First-principles data

Zr$_3$Ta$_2$Ga$_3$ (No. 193)
functional: DFT-r2SCAN
CIELAB lightness L*: 79
CIELAB a* (+ red, − green): -1
colour coordinate b*: 7
chroma C*: 7

Sc$_5$Mg$_2$Pd$_2$Au (No. 127)
functional: DFT-r2SCAN
CIELAB lightness L*: 79
CIELAB a* (+ red, − green): 1
colour coordinate b*: 3
chroma C*: 4

Ca2AgAl7 (P4mm)
functional: DFT-r2SCAN
CIELAB lightness L*: 83
CIELAB a* (+ red, − green): 2
colour coordinate b*: -2
chroma C*: 3

BaAg$_4$Si$_2$ (No. 65)
functional: DFT-r2SCAN
CIELAB lightness L*: 77
CIELAB a* (+ red, − green): -2
colour coordinate b*: 5
chroma C*: 6